First-principles data

formula  space group  system  method  remark  result
amorphous 2:1:2 indium-gallium-zinc oxide  -  12 O atoms (those within 4 Å of the defect) at an O vacancy holding one H (charge +1; as H on metal; the missing O was bonded to 1 In, 1 Ga and 1 Zn; nearest metals Ga at 1.9 Å, Zn at 2.2 Å, Zn at 2.7 Å, In at 3.0 Å and Ga at 3.7 Å)  r²SCAN  not checked against measurements; a learned potential made the glass; without the cell's charged background, about 0.2 eV higher per unit of positive charge  initial-state contribution to the mean oxygen 1s binding-energy shift from the same atoms in the absence of the defect 0.08 eV
otherwise unpassivated InP(110) surface  -  reaction CH3* + H* → CH4(g) (recombinative desorption) at two bonded surface atoms (In-CH3 and P-H), 1.47 nm² surface cell  transition-state theory on RPBE//r²SCAN+rVV10  r2SCAN+rVV10 missed its lab check on barriers; a higher saddle may lie on the way  decadic logarithm of the kinetic constant for passing over the barrier, k in s⁻¹, at 400 °C 0.5; decadic logarithm of the kinetic constant for passing over the barrier, k in s⁻¹, at 550 °C 2.8; decadic logarithm of the kinetic constant for passing over the barrier, k in s⁻¹, at 700 °C 4.4
beta-Ga2O3  C2/m  Li on Ga's site next to Ti on Ga's site, charge +1, spin 1, on the Ga site with 4 O at a mean 1.84 Å and the Ga site with 6 O at a mean 2.00 Å, about C1 symmetry, nucleus: Li with 4 O at 1.84 to 1.95 Å, part of the defect, 1.93 Å from the atom with the most spin  DD-PBE0 on HSE06 geometries  -  a_iso(⁷Li) -2.98 MHz; anisotropic ⁷Li hyperfine constant b (A∥ = a + 2b) -1.22 MHz; ⁷Li quadrupolar coupling constant CQ 0.17 MHz; Voronoi spin population of the atom -0.006 electrons
silicon vacancy near the interface between SiO2 and Si0.5Ge0.5(001) strained to the Si lattice  -  4.9 Å inside Si0.5Ge0.5 measured from interface 1, 2 Ge + 2 Si first neighbours, Fermi energy at the top of the Si0.5Ge0.5 valence band, μ_Si referenced to Si  HISS  one site in one model; a nearby site is lower; a lower state of another sort isn't counted; not checked against measurements  formation energy, charge state -1 4.20 eV; formation energy, charge state -2 5.01 eV
AlN with dual cation substitution by Mg (16.7%) and Ti (16.7%) in the layered-hexagonal (h-BN-type) phase, layers held planar  -  in-plane lattice fixed to that of wurtzite (0001) at -1% biaxial strain, one Al32Mg8Ti8N48 special quasirandom structure  GGA-PBEsol  not checked against measurements  a-axis length 3.161 Å; lattice parameter c 4.444 Å
the reaction Zn(iPr-amd)(C2H5)* → Zn(iPr-amd)* + C2H5* on Cu(111)  -  iPr-amd: N,N'-diisopropylacetamidinate  harmonic transition-state theory on RPBE//rev-vdW-DF2  the reactant is unbound in this method, so this means little  log10(k1/s⁻¹), forward step, T = 200 °C 7.2; log10(k1/s⁻¹), forward step, T = 300 °C 8.1; log10(k1/s⁻¹), forward step, T = 400 °C 8.8
HfZrO4  Pc  F on O's site next to La on Zr's site, polar orthorhombic phase, Hf and Zr in alternate (001) planes, charge +1, spin 1/2, on the O site with 2 Hf and 1 Zr at a mean 2.11 Å, about C1 symmetry, nucleus: La with 7 O at 2.29 to 2.94 Å and 1 F at 2.47 Å, part of the defect, 2.32 Å from the atom with the most spin  HSE  a lower, rearranged state exists; the isotropic part lacks core polarization  ¹³⁹La A-tensor principal component (smallest in magnitude) 60.2 MHz; intermediate-magnitude principal value of the ¹³⁹La hyperfine tensor 61.1 MHz; largest-magnitude principal value of the HFC tensor A(¹³⁹La) 206 MHz
α-cristobalite SiO2(101) with a single-silanol density of 4.9 nm⁻²  -  reaction Ga-O-H* + Zr(NMe2)4 → Ga-O-Zr(NMe2)3* + HNMe2 (next cycle's ligand exchange; following O-H* + GaMe3 → O-GaMe2* + CH4 and then O-GaMe2* + H2O → O-GaMe(OH)* + CH4 and then O-GaMe(OH)* + H2O → O-Ga(OH)2* + CH4; the grafted Ga is bonded to one O and one OH of the surface), 1.63 nm² supercell  HSE06-D3(BJ)//r²SCAN+rVV10 with a ωB97M-V cluster correction  not checked against measurements; includes a rearrangement of the surface; the starting surface has a lower form  adsorption energy E_ads of the reactant (negative = exothermic) -2.56 eV